IrI3* → IrI2* + I* on Al/Ir-terminated IrAl(110) by optB88-vdW//rev-vdW-DF2 (remark: the same calculation in rev-vdW-DF2 missed its lab check) -> activation energy (E$_{a}$) relative to the adsorbed reactant state 0.04 eV
dissociation of adsorbed SiH$_{2}$CH$_{3}$ into adsorbed CH$_{3}$ and SiH$_{2}$ on the Si-terminated TaSi$_{2}$(10$\bar{1}$2) surface by RPBE//rev-vdW-DF2 -> activation energy (E$_{a}$) relative to the adsorbed reactant state 0.96 eV
elementary step CH$_{3}$OH* → CH$_{2}$OH* + H* over the silicon-terminated (021) facet of C49-phase TiSi$_{2}$ (axis convention a < c < b) by optB88-vdW//rev-vdW-DF2 (remark: the same calculation in rev-vdW-DF2 missed its lab check) -> activation energy (E$_{a}$) relative to the adsorbed reactant state 1.33 eV, transition-state energy relative to the gas-phase reactant 0.82 eV
N$_{2}$H$_{4}$* → NH$_{2}$NH* + H* on ethylbenzene-precovered Mo(110) (1.1 molecules/nm²), 1.75 nm² cell, PhEt: ethylbenzene by rev-vdW-DF2 (remark: this method missed its lab check on clean surfaces' barriers) -> activation energy (E$_{a}$) relative to the adsorbed reactant state 0.50 eV, reverse activation barrier from the separately adsorbed products 1.79 eV
the reaction HCO* → CH* + O* on Ru(0001) by r2SCAN+rVV10//rev-vdW-DF2 (remark: the same calculation in rev-vdW-DF2 missed its lab check) -> activation energy (E$_{a}$) relative to the adsorbed reactant state 0.89 eV
dissociation of adsorbed cyclo[CH(O)CHCHCHCH] into adsorbed Cp and O on Ir(211) by rev-vdW-DF2 (remark: this method missed its lab check) -> activation energy (E$_{a}$) relative to the adsorbed reactant state 1.15 eV
the reaction HCHO* → HCO* + H* on Rh(111) by optB88-vdW//rev-vdW-DF2 (remark: the same calculation in rev-vdW-DF2 missed its lab check) -> activation energy (E$_{a}$) relative to the adsorbed reactant state 0.22 eV, transition-state energy relative to the gas-phase reactant -0.90 eV
dissociation of adsorbed CH$_{3}$NC(CH$_{3}$)NCH into adsorbed CH$_{3}$NC(CH$_{3}$)NC and H on Cu(111) by optB88-vdW//rev-vdW-DF2 (remark: the same calculation in rev-vdW-DF2 missed its lab check) -> activation energy (E$_{a}$) relative to the adsorbed reactant state 0.99 eV
reaction Co(CO)3(NO)* → Co(CO)3* + NO* on Si-terminated CoSi2(111) precovered with 3.6 CO per nm², surface cell area 1.12 nm² by RPBE//rev-vdW-DF2 (remark: the path may rise further; only an estimate, as no saddle converged; the reactant is unbound in this method, so this means little) -> activation energy (E$_{a}$) relative to the adsorbed reactant state 1.44 eV
the reaction CHNH* → CNH* + H* on N-terminated ε-TaN(10-11) by rev-vdW-DF2 (remark: this method missed its lab check) -> activation energy (E$_{a}$) relative to the adsorbed reactant state 1.56 eV
splitting of cyclo[CCH$_{2}$CHCHCHCH$_{2}$CH$_{2}$CH] into cyclo[CCHCH$_{2}$CH$_{2}$CHCHCHCH] and atomic hydrogen on silicon-terminated IrSi(011) (all species adsorbed, axes b < a < c) by optB88-vdW//rev-vdW-DF2 (remark: the same calculation in rev-vdW-DF2 missed its lab check) -> activation energy (E$_{a}$) relative to the adsorbed reactant state 0.57 eV
reaction Ti(N(CH3)2)(Cp)* → Ti(Cp)* + N(CH3)2* on Si-terminated TiSi(210) (axes b < c < a) by RPBE//rev-vdW-DF2 -> activation energy (E$_{a}$) relative to the adsorbed reactant state 0.81 eV